Simulation summary

A neutral missing Al atom in cubic Fe$_{2}$AlGe [Fm-3m] (aluminum chemical potential at its upper limit) was studied in r2SCAN (remark: ends as Fe on Al's site beside a vacancy of Fe), where its formation energy before relaxation equals 1.48 eV and its change in total magnetic moment equals 1.2 μ_B.
Within r2SCAN, a neutral missing O atom in pyrochlore Sc$_{2}$Si$_{2}$O$_{7}$ [Fd-3m] (48f position, fractional coordinates 0.43, 0.12, 0.12, oxygen-rich environment) is found to have a formation energy before relaxation of 6.94 eV and a change in total magnetic moment of 0.0 μ_B.
Within r2SCAN, a neutral missing Ir atom in tetragonal IrGa$_{3}$ [P4$_{2}$/mnm] (iridium chemical potential at its upper limit) (remark: Another defect let the crystal relax to a form that is 6 meV per atom lower, so the crystal is unstable at 0 K, and these numbers are for the undistorted form) is found to have a formation energy before relaxation of 3.33 eV.
A neutral missing Al atom in hexagonal SrPt$_{3}$Al$_{2}$ [P6/mmm] (aluminum chemical potential at its upper limit) was studied in r2SCAN, where its formation energy before relaxation equals 2.61 eV and its change in total magnetic moment equals 0.0 μ_B.
A neutral missing Mn atom in tetragonal Mn$_{3}$Al$_{5}$ [I4/mmm] (under Mn-rich growth conditions, 2a site at x = 0, y = 0, z = 0) was studied in r2SCAN, where its formation energy before relaxation equals 1.50 eV and its change in total magnetic moment equals 3.4 μ_B.
Within r2SCAN, a neutral missing O atom in tetragonal LaYCu$_{2}$O$_{2}$Te$_{2}$ [P4mm] (oxygen chemical potential at its upper limit) is found to have a formation energy before relaxation of 6.75 eV and a change in total magnetic moment of 0.0 μ_B.
Within r2SCAN, a neutral missing Bi atom in trigonal Bi$_{2}$Mg$_{4}$O$_{9}$ [P-3c1] (bismuth chemical potential at its upper limit) is found to have a formation energy before relaxation of 10.75 eV and a change in total magnetic moment of 1 μ_B.
Within r2SCAN+rVV10, a neutral missing Zn atom in rhombohedral ordered Mg$_{0.5}$Zn$_{0.5}$Te$_{0.5}$Se$_{0.5}$ [R3m] (zinc chemical potential at its upper limit) is found to have a formation energy before relaxation of 3.23 eV.
Within r2SCAN, a neutral missing Ga atom in monoclinic GaVO$_{4}$ [C2/m] (gallium chemical potential at its upper limit) is found to have a formation energy before relaxation of 10.88 eV and a change in total magnetic moment of 1 μ_B.
A neutral missing C atom in 211 MAX phase V$_{2}$AlC (carbon chemical potential at its upper limit) was studied in r2SCAN, where its formation energy before relaxation equals 2.58 eV and its change in total magnetic moment equals 0.0 μ_B.
A neutral missing Ge atom in tetragonal ZnGeAs$_{2}$ [P-4m2] (germanium chemical potential at its upper limit) was studied in r2SCAN (remark: ends as As on Ge's site beside a vacancy of As), where its formation energy before relaxation equals 3.40 eV.
Within r2SCAN, a neutral missing vanadium atom in tetragonal TiVN$_{2}$ [P4/mmm] (vanadium chemical potential at its upper limit) is found to have a formation energy before relaxation of 2.77 eV and a change in total magnetic moment of 1.5 μ_B.
A neutral Hg vacancy in HgCd2Se3 [Cc] (Hg-rich) was studied in r2SCAN+rVV10, where its formation energy before relaxation equals 2.94 eV and its change in total magnetic moment equals 0.0 μ_B.
Within r2SCAN, a neutral missing Si atom in orthorhombic Sc$_{3}$Fe$_{2}$Si$_{3}$ [Cmcm] (8f position, fractional coordinates 0, 0.11, 0.04, silicon-rich environment) is found to have a formation energy before relaxation of 3.52 eV and a change in total magnetic moment of 0.5 μ_B.
A neutral missing P atom in orthorhombic BiMg$_{2}$O$_{2}$(PO$_{4}$) [Cmcm] (phosphorus chemical potential at its upper limit) was studied in r2SCAN, where its formation energy before relaxation equals 17.52 eV and its change in total magnetic moment equals 1 μ_B.
A neutral V vacancy in β-V2O5 [P21/m] (site 2e at 0.2 0.25 0.4, V-rich) was studied in r2SCAN+rVV10, where its formation energy before relaxation equals 16.38 eV and its change in total magnetic moment equals 1 μ_B.
Within r2SCAN+rVV10, a neutral missing Ge atom in rhombohedral GeSbTe$_{3}$ [R-3] (germanium chemical potential at its upper limit) is found to have a formation energy before relaxation of 2.50 eV and a change in total magnetic moment of 0.0 μ_B.
Within r2SCAN, a neutral missing Tl atom in cubic LiMg$_{2}$Tl [Fm-3m] (thallium chemical potential at its upper limit) is found to have a formation energy before relaxation of 1.72 eV.
Within r2SCAN, a neutral Se vacancy in ZnBe2Se3 [Cc] (site 4a at 0.14 0.1 0.39, Se-rich) is found to have a formation energy before relaxation of 4.89 eV and a change in total magnetic moment of 0.0 μ_B.
A neutral missing Ca atom in rhombohedral CaMg$_{2}$Ni$_{9}$ [R-3m] (calcium chemical potential at its upper limit) was studied in r2SCAN, where its formation energy before relaxation equals 3.70 eV and its change in total magnetic moment equals 2.2 μ_B.
A neutral missing Sn atom in tetragonal ZrCuSn$_{2}$ [P4/nmm] (2b site (0.75, 0.25, 0.5), under Sn-rich conditions) was studied in r2SCAN, where its formation energy before relaxation equals 1.51 eV and its change in total magnetic moment equals 0.0 μ_B.
Within r2SCAN, a neutral missing P atom in monoclinic CrP$_{2}$ [C2/m] (Wyckoff 4i, x = 0.4, y = 0, z = 0.1, phosphorus-rich growth) is found to have a formation energy before relaxation of 1.91 eV.
Within r2SCAN, a neutral missing Mn atom in FeSi-type MnSi (manganese chemical potential at its upper limit) is found to have a formation energy before relaxation of 2.19 eV and a change in total magnetic moment of -3.1 μ_B.
A neutral missing Sn atom in romarchite (SnO) (tin chemical potential at its upper limit) was studied in r2SCAN+rVV10, where its formation energy before relaxation equals 3.20 eV and its change in total magnetic moment equals 0.0 μ_B.
A neutral missing Ge atom in hexagonal La$_{2}$Zn$_{6}$Ge$_{3}$ [P-62m] (germanium chemical potential at its upper limit) was studied in r2SCAN, where its formation energy before relaxation equals 2.46 eV.
A neutral missing Mg atom in trigonal MgAl$_{2}$Si$_{2}$ [P-3m1] (magnesium chemical potential at its upper limit) was studied in r2SCAN, where its formation energy before relaxation equals 1.41 eV.
A neutral missing Cl atom in cubic Hg$_{3}$Te$_{2}$Cl$_{2}$ [I2$_{1}$3] (chlorine chemical potential at its upper limit) was studied in r2SCAN+rVV10, where its formation energy before relaxation equals 2.78 eV.
A neutral O vacancy in HgCdO2 [C2/m] (O-rich) was studied in r2SCAN, where its formation energy before relaxation equals 2.41 eV and its change in total magnetic moment equals 0.0 μ_B.
A neutral missing Zn atom in spinel ZnRh$_{2}$O$_{4}$ (zinc chemical potential at its upper limit) was studied in r2SCAN, where its formation energy before relaxation equals 4.25 eV and its change in total magnetic moment equals 2 μ_B.
Within r2SCAN, a neutral missing Ti atom in orthorhombic AgCrTiS$_{4}$ [I2$_{1}$2$_{1}$2$_{1}$] (titanium chemical potential at its upper limit) is found to have a formation energy before relaxation of 7.57 eV and a change in total magnetic moment of 0.0 μ_B.
Within r2SCAN, a neutral missing Sr atom in orthorhombic Sr$_{3}$LaCu$_{2}$O$_{8}$ [Amm2] (2b site (0.5, 0, 0.5), under Sr-rich conditions) is found to have a formation energy before relaxation of 9.55 eV and a change in total magnetic moment of 0.0 μ_B.
A neutral missing Ca atom in triclinic Ca$_{8}$Al$_{3}$ [P-1] (Wyckoff 2i, x = 0.27, y = 0.15, z = 0.8, calcium-rich growth) was studied in r2SCAN, where its formation energy before relaxation equals 1.30 eV.